Calculated properties

| crystal | symmetry | functional | formation energy per atom [eV/atom] |
|---|---|---|---|
| VSbO5 | C2/c | r²SCAN+U | -1.94 |
| cubic perovskite rubidium magnesium fluoride | Pm$\bar{3}$m | r²SCAN | -3.54 |
| Ga$_6$Ag$_5$O$_{12}$ | I$\bar{4}$ | r²SCAN | -1.34 |
| NiW2O6 | P42/mnm | r²SCAN | -2.02 |
| Rh$_6$GeAs$_3$ | P$\bar{6}$m2 | r²SCAN | -0.51 |
| Au$_4$La$_2$K | I4/mmm | PBEsol | -0.59 |
| Ca4CdO5 | C2/m | r²SCAN | -2.84 |
| Ca$_9$Si$_4$O$_{18}$ | P2$_1$/c | HSE06 | -3.00 |
| Al$_{15}$Lu$_{17}$O$_{48}$ | P$\bar{1}$ | r²SCAN | -3.60 |
| Sn$_2$Ca$_3$Se$_2$S$_3$ | I4/mmm | r²SCAN+rVV10 | -1.62 |
| TiMgCu$_2$O$_4$ | C2/m | r²SCAN | -2.19 |
| silicon | P$\bar{3}$m1 | r²SCAN | 0.11 |